First-principles data

Crystal	Space group	System	Functional	Energy relative to the unstrained cell [meV/atom]	Mean in-plane stress, positive in tension [GPa]
monoclinic TiPt3Si4	Pm	(001) in-plane biaxial strain of +3%	PET-MAD-S 1.6 (machine-learned potential)	16.28	5.321
orthorhombic Sn2SiGeO8	Immm	under biaxial strain of -2.25% in the (001) plane, other dimensions fixed	rigid-ion Morse (force field)	24.80	-18.05
α-quartz SiO2	P3221	under biaxial strain of +3% in the (0001) plane, other dimensions fixed	PBEsol+D3(BJ)-ATM	5.733	2.275
monoclinic TaWMo6	Pm	(001) in-plane biaxial strain of -1%	EAM (force field)	4.477	-4.545
half-Heusler LuNiBi	F-43m	-1% biaxial strain in the (001) plane	MACE-MPA-0+D3(BJ) (machine-learned potential)	2.730	-2.126
wurtzite MgTe	-	(11-20) in-plane biaxial strain of +1%	PBEsol	1.037	0.515
cubic Bi2O3	Fd-3m	(111) in-plane biaxial strain of -0.5%	rev-vdW-DF2	0.375	-0.400
tetragonal NbBi	I41md	(001) in-plane biaxial strain of +1.6%	PBE	6.738	2.981
Ag2PbO2	C2/c	-1.5% biaxial strain in the (001) plane	PBE	1.330	-0.626
GeSiC2	P-4m2	-2.25% biaxial strain in the (001) plane	SevenNet-0+D3(BJ) (machine-learned potential)	10.45	-6.876
Na2ZnBr4	Pnma	-2.25% biaxial strain in the (001) plane, other dimensions held	r2SCAN	3.773	-0.850
monoclinic Zn2SiGeN4	Pc	(001) in-plane biaxial strain of -2%	PBEsol	10.60	-7.772